First-principles data

When a surface Ta atom (bonded to 3 N, and to Mo and Cl of the adsorbate; level with the adsorbate-free surface's top heavy atom) beside reacted MoO2Cl2 (split into ClMo (on Ta), 2 × O (on Ta) and Cl (on Ta)) on bare θ-TaN(0001), ending in Ta (surface concentration Γ = 1.12 nm⁻²) is calculated with r2SCAN ΔSCF on r2SCAN+rVV10 geometries (remark: its lab check passed, but had no case like this; the surface is metastable, as it has a lower form; other products may be lower), the Ta 4f7/2 core-level shift with respect to the substrate line is -1.03 eV, the initial-state part of BE(Ta 4f7/2) − BE(substrate Ta 4f7/2) is -0.74 eV and the Ta 4f7/2 final-state shift vs. the substrate line is -0.29 eV.